Simulation summary

compound	system	method	remark	result
strontium-doped HfO2 in the polar Pca2_1 phase, Sr on 6.25% of cation sites with compensating V_O on 3.12% of O sites	(111) film at +2% biaxial strain, one quasi-random Hf30Sr2O62 cell	PBEsol	not checked against measurements; the polar phase is strongly distorted	mean static relative permittivity at constant strain 28.5; low-frequency dielectric constant along the growth direction at constant strain 27.6; direction-averaged optical permittivity 4.99; ε11^S (static, a = long axis) 22.7; b-axis static k value at fixed strain 28.1; static k value along the polar c axis at fixed strain 34.8
dissociation of adsorbed CH3CHCHC(CH3)O into adsorbed CH3CCHC(CH3)O and H on the Al/Ir-terminated IrAl(110) surface	-	optB88-vdW//rev-vdW-DF2	the same calculation in rev-vdW-DF2 missed its lab check	activation energy (Ea) relative to the adsorbed reactant state 0.93 eV; saddle-point energy with respect to the gaseous reactant -0.94 eV
loss of one H atom from adsorbed IrH(PF3)2 to the Ir(111) surface, leaving Ir(PF3)2* and H*	-	rev-vdW-DF2	-	Ir-H bond length in the transition state (breaking bond) 2.32 Å; modulus of the imaginary harmonic frequency of the transition structure on a rigid slab 145 cm^-1; net Bader charge on the adsorbate in the activated complex -0.04 e; E_ZPE(TS) − E_ZPE(IS) -0.03 eV
N interstitial at the NiSi2(111)/3C-SiC(111) coincidence interface with both sides Si-terminated	one solute atom per 1.13 nm², matched at 9:13 surface cells, rotated by 13.9°, SiC strained by 2.9% and 2.9%	r2SCAN	not checked against measurements; an idealized interface, with no sites tried inside the SiC; the conductor would break within itself first; includes a transfer of charge that parted faces wouldn't have	free surface segregation energy, bulk NiSi2 interstitial site → SiC fracture surface (negative when surface-bound) -2.53 eV
the reaction Al(CH3)2Cl* → Al(CH3)2* + Cl* on Mo(321)	-	r²SCAN+rVV10//rev-vdW-DF2	this method puts whole depositions too far uphill	ΔrE for separately adsorbed species -0.69 eV
gas-phase reaction Ru(CO)4(CNMe) → Ru(CO)3(CNMe) + CO	CNMe: methyl isocyanide	PBE0-D3(BJ)	-	reactant Ru-C distance to the leaving group 1.934 Å; sum of Wiberg-Mayer bond orders to the leaving ligand 0.80; relaxed force constant of the bond that breaks 241 N/m; QTAIM charge of the leaving ligand in the reactant -0.21 e; non-ZPE-corrected dissociation energy to fragments in their unrelaxed geometries 189 kJ/mol
gaseous GeFCl3	name: trichlorofluorogermane	CCSD(T)//ωB97X-D3(BJ)	not checked against measurements	first adiabatic ionization energy 11.78 eV; vertical electron affinity EA_v 0.40 eV; adiabatic electron affinity Eea 1.73 eV; vertical photodetachment energy of the anion 3.51 eV
Si dangling bond with three Si back-bonds in the near-interface region of Si(001) covered by HfO2	0.7 Å into the Si from interface 2, the lower (001) face of Si against HfO2, total charge 0, reaction: Si• + H2 → Si-H + H	r²SCAN + transition-state theory with a kT/h prefactor	one path at one site in one model; the released atom ends up bonded, not free; the same calculation in HSE06 missed its lab check	decadic logarithm of the forward rate constant in 1/s, corrected for zero-point energy, at 125 °C 3.0; decadic logarithm of the forward rate constant in 1/s, corrected for zero-point energy, at 400 °C 7.3; log10(k_reverse [s⁻¹]) at 125 °C, incl. ZPE 2.6; log10(k_reverse [s⁻¹]) at 400 °C, incl. ZPE 7.0